First-principles data

When tricarbonyl(trimethylenemethane)ruthenium adsorbed on a full inhibitor layer of pyridine (bound by pyridine → C5H4N* + ½ H2; 4.5 per nm²), less one molecule per cell, on clean TiN(100) surface (at a gas pressure of 10 Pa, in a 1.78 nm² simulation cell) is calculated with transition-state theory on r²SCAN+rVV10 (remark: not checked against measurements; with estimated vibrations), the base-10 logarithm of the equilibrium fractional coverage of the intact adsorbate at 250 °C, without reactions is -9.9.